HSE06 on r2SCAN geometries predicts that an O atom (bonded to 4 Zn at 1.91 to 2.08 Å) in a-GaZnO (Ga:Zn = 1:2) (melt-quench model no. 4, without defects) (remark: such values missed their lab check; a learned potential made the glass) has a C_Q(¹⁷O) of -2.46 MHz.
PBEsol on HSE06 geometries gives Pt substituting for Al (Pt_Al) in AlN (aluminum nitride) (charge 0, spin 3/2, about C3v symmetry, nucleus: Al with 4 N at 1.87 to 1.89 Å, 3.1 Å from the atom with the most spin, mean of 3 alike) (remark: the isotropic part lacks core polarization) an isotropic hyperfine parameter a for ²⁷Al of 2.05 MHz and an axial part b of the aluminum-27 hyperfine interaction (A∥ = A_iso + 2b) of 0.54 MHz.
PBEsol + Landauer transport predicts that the Ta-decorated Σ3(111)/[1-10] coherent twin GB in fcc-Ir (substitutional solute on the Ir site, 3.12 atoms nm⁻²) (remark: the same calculation in r2SCAN missed its lab check on pure metals' clean boundaries; may not be converged) has a change in specific resistance relative to the clean grain boundary of 0.204 fΩ m², an ASR (area-specific resistance) of 0.300 fΩ m², a mean electron reflection probability of 36.5 % and a Landauer conductance per unit cross-sectional area of 1.214 ×10¹⁵ S/m².
HISS predicts that a Si monovacancy near the interface between Al2O3 and Si(001) (1.8 Å into the Si from interface 2, the lower (001) face of Si against Al2O3, at a site bonded to 4 Si, Fermi level at the VBM of Si, against Si) (remark: one site in one model; includes a wider rearrangement of the stack; not checked against measurements) has an E^f (q = +1) of 2.51 eV.
TASK on r2SCAN geometries predicts that F-43m InAs containing 2.8×10²⁰ cm⁻³ of Hg_In defects (1.56% of In sites) (ordered doping with neutral centers, lattice parameters constrained to undoped r2SCAN+rVV10 values, excluding spin-orbit coupling) (remark: the same calculation in HSE06 missed its lab check) has an increase in the optical absorption threshold energy of 0.182 eV, a m*h,opt of 0.475 m_0 and a bare plasma energy of 0.898 eV.
HISS gives V_O–N complex near the a-La2O3/a-SiO2 interface (1.8 Å from interface 1 on the amorphous La2O3 side) (remark: one site in one model; a metastable level in HSE06; the same calculation in HSE06 missed its lab check) a (0/-1) charge transition level above the VBM of amorphous La2O3 of 2.66 eV.
DFT-HSE06 predicts that an O vacancy near the interface of amorphous HfO2 on amorphous Al2O3 (4.1 Å into the amorphous HfO2 from interface 1, at a site bonded to 3 Hf) (remark: one site in one model; not converged with the cell's size; a lower structure may be missing; this method missed its lab check) has a (+2/+1) charge transition level above the VBM of amorphous HfO2 of 3.34 eV, a (+2/+1) charge transition level below the CBM of amorphous HfO2 of 2.22 eV, a (+2/+1) charge transition level above the VBM of amorphous Al2O3 of 3.51 eV and a (+2/+1) charge transition level below the CBM of amorphous Al2O3 of 1.93 eV.
rev-vdW-DF2 gives the reaction Ni(CH2CHCH2)(Cp)* → Ni(CH2CHCH2)* + (Cp)* on Ni-terminated δ-Ni2Si(100) (axes b < a < c) precovered with 13.4 Si per nm² (1.05 nm² cell) (remark: this method missed its lab check on clean surfaces' barriers; DFT didn't follow the whole path) a transition-state level on the energy profile, with the gas-phase reactant as zero of -1.79 eV.
r2SCAN+rVV10 gives a polar Pca2_1 Hf0.5Zr0.5O2(001) slab between the Ta faces of two TaN(111) electrodes shorted together (8 cation planes thick, ordered alloy, rock-salt TaN strained to fit the film, abrupt single-domain model, polarization counted from cubic fluorite, with 1/2 O removed and 1/2 N added for each outermost cation at its top interface, polarized toward the top interface, planes counted from the interface that the polarization points away from) (remark: not checked against measurements; an electrode reconstructed) an average cation Bader charge in cation layer 1 of 2.26 e, an average cation Bader charge in cation layer 2 of 2.66 e, an average cation Bader charge in cation layer 3 of 2.67 e, an average cation Bader charge in cation layer 4 of 2.67 e, an average cation Bader charge in cation layer 5 of 2.67 e and an average cation Bader charge in cation layer 6 of 2.66 e.
DFT-PBEsol predicts that wurtzite Al0.67Sc0.33N with Hf on 8.33% of the cation sites and C on 8.33% of the anion sites (stress-free, one quasi-random Al28Sc16Hf4C4N44 cell, single domain) (remark: not checked against measurements) has an e33 of 3.36 C m⁻², an e31 of -0.84 C m⁻², an e15 of -0.17 C m⁻² and a clamped-film piezoelectric coefficient e31,f of -3.70 C m⁻².
r2SCAN+rVV10 on rev-vdW-DF2 geometries predicts that an ordered monolayer of the phosphonic acid C12H27O3P (R-PO(OH)2 → RPO3H* + ½ H2, R = dodecyl) on bare (100) surface of ZrN (3.18 molecules/nm², 1 per cell) (remark: this kind of calculation missed its lab check; such changes were mostly too negative) has a work function shift ΔΦ on coating of 0.30 eV.
ωB97M-V/SMD//B3LYP-D4 with no outer waters predicts that [Hf(C7H4O3)(OH)4]²⁻ in aqueous solution (octahedral, singlet, ligand bound by 1 carboxyl O and 1 phenolic O; ligand, in any protonation state: salicylate) has a Wiberg bond index between Hf and the ligand's phenolic O of 0.52, a Wiberg bond index between Hf and the carboxyl O of the ligand of 0.43, a smallest WBI between Hf and coordinated OH⁻ of 0.66 and a maximum hafnium–hydroxide bond order (Wiberg) of 0.71.
HSE06 on r2SCAN geometries gives an In atom (neighbours O at 2.07, 2.09 and 2.12 Å; nearest metal Ga at 3.09 Å; 2.63 Å from the defect) with the most spin in its sphere at an O vacancy holding one H (charge 0; as H on metal; the missing O was bonded to 1 In and 2 Ga; nearest metals Ga at 1.8 Å, Ga at 2.0 Å, In at 2.5 Å, In at 2.6 Å and Ga at 3.5 Å) in amorphous In-Ga-Zn oxide (In:Ga:Zn = 2:3:1) (remark: not checked against measurements; a learned potential made the glass; it may ionize in a larger cell; this method's Ga and In couplings were 30 to 70% too small in two measured radicals; the isotropic part lacks core polarization; this form is never the stable one in HSE06) a ¹¹⁵In Fermi contact hyperfine coupling of 5868 MHz, a principal hyperfine parameter Aii of ¹¹⁵In (smallest in magnitude) of 5804 MHz, a ¹¹⁵In HFCC (intermediate-magnitude principal component) of 5806 MHz and a principal ¹¹⁵In hyperfine coupling constant of greatest magnitude of 5993 MHz.
HSE06 on r2SCAN geometries gives an In atom (bonded to 6 O at 2.13 to 2.32 Å) in a-InZnO (In:Zn = 1:2) (melt-quench model no. 7, without defects) (remark: such values missed their lab check, which had only other elements; a learned potential made the glass) an indium-115 quadrupolar coupling C_Q of -163 MHz.
LAK on r2SCAN geometries gives a Ga atom (bonded to 5 O; 3.29 Å from the defect) at an O vacancy with one H 3.3 Å away (charge -1; as H on metal; the missing O was bonded to 3 In and 1 Zn; the metals nearest to the vacant site are In at 1.7 Å, In at 2.1 Å, In at 2.5 Å, In at 2.7 Å and Zn at 3.7 Å) in non-crystalline In–Ga–Zn oxide with [In]:[Ga]:[Zn] = 3:1:2 (remark: such values missed their lab check; a learned potential made the glass; it may ionize in a larger cell; metals trap two of the electrons, and in HSE06 such forms are almost never as stable as charge +1) a ⁷¹Ga C_Q of 10.8 MHz.
PBE0-D3(BJ)/SMD//B3LYP-D4 gives water attack that cleaves the Hf–N bond of the oxidized hafnium nitride surface model HfF3-NH2 in an aqueous medium (microsolvated by 3 additional waters, hydrolysis in pure water) (remark: this method missed its lab check; includes the metal's uptake of water; the metal may hold too few waters) a free energy of the pre-reaction complex with respect to the isolated reactants at 25 °C of -142.1 kJ/mol, a ΔG‡ (Hf–N cleavage, 25 °C, vs. separated reactants) of -92.2 kJ/mol and a G_rel of the product complex (25 °C, reference: infinitely separated reactants) of -146.4 kJ/mol.
PW6B95-D3(BJ)//ωB97X-D3(BJ) predicts that the gas-phase oxidative addition of H2O to Mo(CH2CHCHCH2)2 to form MoH(CH2CHCHCH2)2(OH) (remark: the same calculation in ωB97M-V missed its lab check on activation energies) has a transition-state enthalpy relative to the separated reactants at 298 K for the triplet pathway of 95.8 kJ/mol.
LAK on r2SCAN geometries predicts that an O atom (neighbours Ga at 1.87 Å (which has 4 O), Ga at 1.92 Å (5 O), In at 2.10 Å (6 O); 2.48 Å from the defect) at an O vacancy (charge +2; the missing O was bonded to 1 In and 2 Ga; nearest metals Ga at 2.1 Å, In at 2.2 Å, Ga at 2.6 Å, Ga at 2.8 Å and In at 3.6 Å) in amorphous In-Ga oxide (In:Ga = 2:1) (remark: such values missed their lab check; a learned potential made the glass; includes a lasting rearrangement of the glass) has a C_Q(¹⁷O) of 4.92 MHz and a quadrupole asymmetry parameter η of 0.34.
DFT (LDA) gives t-phase ZrO2 (space group P42/nmc) with 12.5 cation% Al and 6.25 cation% Mo (fully relaxed, single Zr26Al4Mo2O64 SQS) (remark: not checked against measurements; the tetragonal cell is distorted, and is tetragonal only on average) a shortest axis of the pseudocubic unit cell of 4.993 Å.
HSE06 on r2SCAN geometries gives mode I cleavage on (100) in ZnTe (zinc telluride) (space group F-43m) (fracture surfaces ending in Zn and Te layers respectively, originally 1.53 Å apart) (remark: not checked against measurements; the clean faces are a reconstruction, which may need heat to form; may depend on the slab's thickness) a relaxed cleavage energy (sum over both faces, 1×1 cell) of 2.55 J m⁻².
DFT-HSE06 gives Se substituting for O (Se_O) in rhombohedral yttrium oxyfluoride (space group R-3m) (remark: an unsure finite-size correction; the host's gap may be too narrow) a transition level ε(+6/+4) measured from the VBM of 1.65 eV and a transition level ε(+6/+4) measured down from the CBM of 4.99 eV.
DD-r2SCAN gives a complex of Si substituting for B and a vacancy on the N sublattice (Si_B–V_N) in cubic boron nitride (ground-state configuration in each charge state) (remark: not checked against measurements) an Ω_rel at q = 0 of 3.2 Å^3, a strain derivative of the formation energy in charge state 0 under tensile biaxial strain in the (001) plane of -127 meV/%, a dE_f/dε for uniaxial stress ∥ [110] (ε > 0 in tension, q = 0, min. over orientations) of -171 meV/% and a maximum ∂E_form/∂ε over orientations, uniaxial tension along [110] with lateral relaxation, charge state 0 of 42 meV/%.
r2SCAN+rVV10 predicts that tetragonal (P42/nmc) ZrO2 with Sc on 12.5% of the cation sites and Mo on 6.25% of the cation sites (stress-free, one quasi-random Zr26Sc4Mo2O64 cell) has a calculated density of 5.846 g/cm3 and an effective IR-active phonon frequency of 245 cm^-1.
DFT-HSE06 predicts that Ag at an interstitial site (Ag_i) in sapphire (alumina) (charge +2, spin 1/2, about Ci symmetry, nucleus: O with 4 Al at 1.92 to 2.10 Å and 1 Ag at 2.07 Å, 2.07 Å from the atom with the most spin, mean of 4 alike) has an isotropic ¹⁷O HFCC of -39.7 MHz, an anisotropic ¹⁷O hyperfine coupling constant b (A∥ = a + 2b) of -24.2 MHz, a net spin within the atom's Voronoi cell of 0.133 electrons, an integrated s spin density inside the atomic PAW sphere of 0.006 electrons and an integrated p spin density inside the atomic PAW sphere of 0.118 electrons.